According to r²SCAN-L, Ba3SrMg4 (P4/mmm, tetragonal) (-1.5% [001] uniaxial strain) has a DOS near E_F (about ±0.2 eV) of 0.889 states/eV per atom.
At the PBEsol level, ZrTa4Mo (Amm2) (+3% biaxial strain in the (010) plane, other dimensions held) shows a DOS near E_F (about ±0.2 eV) of 1.356 states/eV per atom, a strain energy E_s of 37.33 meV per atom and a mean biaxial stress (tension positive) of 10.54 GPa.